Compound, Symmetry, System, Theory, Remark, Result
AlNb3, Pm-3n, "free-standing [111] nanowire (d = 0.77 nm), Al6Nb18 per period, 24 atoms in total", r2SCAN, -, "bond deficit of the ideal cut normalised to the bulk bond count (r_cut = 3.49 Å) 37 %; proportion of under-coordinated atoms in the unrelaxed, as-cut geometry 88 %"
the reaction cyclo[C(CHC)CHCHCHCH]* → cyclo[C(CC)CHCHCHCH]* + H* on Al/Ru-terminated RuAl(110), -, -, RPBE//rev-vdW-DF2, not checked against measurements, "reaction energy E_rxn, non-interacting separate adsorbates 0.13 eV"
gaseous SiCpCl, -, name: chloro(cyclopentadienyl)silicon, G0W0@ωB97X-D3(BJ)//ωB97X-D3(BJ), -, "IE of occupied level 7, numbered from the top with degenerate levels merged 14.3 eV; IE of occupied level 8, numbered from the top with degenerate levels merged 16.2 eV; IE of occupied level 9, numbered from the top with degenerate levels merged 18.0 eV; IE of occupied level 10, numbered from the top with degenerate levels merged 18.5 eV"
"β-phase Si3N4(10-10) with 4.5 nm⁻² NH2 and 4.5 nm⁻² NH, with 1.5 nm⁻² NH2 exchanged for Br", -, 1.32 nm² supercell, r2SCAN+rVV10, from a provisional projection, "mean ICOHP of the intact Si–N back bonds before modification, for surface Si bonded to 1 Br of the added atoms -8.15 eV; final-state average ICOHP of the unbroken back bonds to N of surface Si atoms having 1 added Br neighbors -8.24 eV"